Calculated properties

Q: What does r2SCAN+D3(BJ) give for ThSe2Cl2 (space group C2/m) (-1.5% biaxial strain in the (001) plane)?
A: The lowest optical phonon at the zone centre (negative if imaginary) is 35.34 cm⁻¹.

Q: What does SevenNet-0 (machine-learned potential) give for Lu2Mg (space group P63/mmc) (remark: without LO-TO splitting)?
A: The highest zone-center phonon frequency is 179 cm⁻¹.

Q: What does r2SCAN give for Ca3W2N6 (space group I4/mmm) (remark: without LO-TO splitting)?
A: The highest zone-center phonon frequency is 941 cm⁻¹.

Q: What does MS0 give for tetragonal Al₃Mo₄ (space group I4/mmm)?
A: The density of states within about 0.2 eV of the Fermi level is 0.607 states/eV per atom.

Q: What does r2SCAN give for hexagonal Zn₃Ti (space group P6₃/mmc)?
A: The formation energy is -0.22 eV per atom.

Q: What does r2SCAN give for tetragonal Pd₆MgY (space group P4/mmm)?
A: The formation energy is -0.67 eV per atom.

Task: estimate the r2SCAN result for YPd2Al (space group P63/mmc) (at 3 GPa) (remark: without LO-TO splitting).
Answer: highest zone-center phonon frequency 298 cm⁻¹

Q: What does PBEsol give for NiPtBr6 (space group R-3) (remark: not the ground state)?
A: The bulk modulus is 38 GPa.

Task: estimate the r2SCAN result for AgInI4 (space group I-4) (at 3 GPa).
Answer: static dielectric constant 6.7

Q: What does PBEsol give for tetragonal Al₂PtMo₅ (space group P4̄m2)?
A: The volume is 15.0 Å³ per atom.

Q: What does PBEsol give for monoclinic VHfWO₆ (space group P2)?
A: The net magnetic moment is 0.10 μB per atom.

Q: What does GFN1-xTB (tight binding) give for InAl4P3As2 (space group Imm2)?
A: The lowest optical phonon at the zone centre (negative if imaginary) is 54.72 cm⁻¹.